At the PET-OMat-S (machine-learned potential) level, TaPd$_{6}$In [P4/mmm, No. 123] shows an enthalpy of formation of -0.5 eV atom⁻¹.
At the BEEF-vdW level, ordered TiMoS$_{2.5}$Se$_{1.5}$ [P3m1, No. 156] (sheared by +2.25% between the [11$\bar{2}$0] and [1$\bar{1}$00] axes) shows an electronic density of states near the Fermi level (within about 0.4 eV) of 0.279 states/eV per atom.
According to DFT (PBEsol), ZrMoN [Pmn2$_{1}$, No. 31] has a resistivity ρ at 300 K of 32 μΩ-cm.
At the DFT (r2SCAN) level, TiTaCu [P4/nmm, No. 129] (3 GPa) shows an atomic volume of 15 Å^3/atom.
At the PBEsol+D3 level, SrMgCu$_{2}$Ge$_{2}$ [P$\bar{3}$m1, No. 164] (keeping the SrMgZn$_{2}$Ge$_{2}$ lattice) shows an electronic density of states near the Fermi level (within about 0.2 eV) of 0.485 states/eV per atom.
At the DFT (r2SCAN) level, CaZn$_{2}$Al$_{2}$ [I4/mmm, No. 139] shows an electronic density of states near the Fermi level (within about 0.2 eV) of 0.331 states/eV per atom, a ħω_p (directional average) of 6.323 eV, a ħω_p,ab of 6.468 eV, a Drude plasma frequency for light polarized along c of 6.023 eV, a bulk resistivity × MFP, directional mean of 11.97 10⁻¹⁶ Ω m² and a (ρλ)_ab of 11.68 10⁻¹⁶ Ω m².
According to MACE-MPA-0 (machine-learned potential), TaCu$_{2}$In [Fm$\bar{3}$m, No. 225] (remark: without LO-TO splitting) has a highest phonon wavenumber at q = 0 (without LO–TO splitting) of 181 cm^-1.
At the DFT (r2SCAN) level, TaRuPtPd [Pmmm, No. 47] shows an electronic density of states near the Fermi level (within about 0.2 eV) of 0.634 states/eV per atom and an average Fermi velocity of 3.570 10⁵ m/s.